Crystal  Symmetry  System  expt.  Theory  Calculated band gap [eV]
lutetium gallium oxide (LuGaO$_{3}$)  P6$_{3}$cm  -  -  HSE03  4.36
barium monoselenide (BaSe)  P6$_{3}$/mmc  under a pressure of 0.5 GPa, starting symmetry P63/mmc  BaSe (NaCl structure, Fm-3m) at ambient pressure: band gap = 3.42 eV (2 K, indirect, X-Gamma)  GW (G0W0@LDA)  2.54
HgCaGeSb$_{2}$  P-6m2  (0001) biaxial strain, ε = -0.8%  -  DFT-r2SCAN  0.00
Ge$_{2}$SbScTe$_{5}$  P3m1  -  -  rVV10  0.41
ThCN  C2/m  +2% biaxial strain in the (100) plane  -  DFT-HSE06  3.08
VK$_{2}$SbO$_{6}$  Fm-3m  at p = 9 GPa  -  DFT-HSE06  2.48
TaZrCSi  R3m  at p = 6 GPa  -  DFT-PBE  0.00
cobalt nickel oxide (CoNi$_{3}$O$_{4}$)  Cmmm  +3% [001] uniaxial strain, lateral dimensions fixed  -  DFT-PBE  0.00